Computed values

Ag2GeS3 (Cmc21) was studied in r²SCAN, at 0 K, by one route, where its spontaneous polarization equals 50.1 μC cm⁻².
Al(OH)3 (R3c) was studied in r²SCAN+rVV10, at 0 K, by one route, where its spontaneous polarization equals 80.6 μC cm⁻².
Within r²SCAN, at 0 K, by one route, SiO2N (R3, rhombohedral) is found to have a spontaneous polarization of 0.2 μC cm⁻².
AgCrSe2 (silver chromium diselenide) (R3m, rhombohedral) was studied in r²SCAN+rVV10, at 0 K, by one route, where its spontaneous polarization equals 13.6 μC cm⁻².